linear response in PBEsol predicts that La2Fe3CoGe4 (C222) has an EPC constant λ of 0.19. linear response in PBEsol predicts that Nb2Mn3Be (R-3m) has an EPC constant λ of 0.62.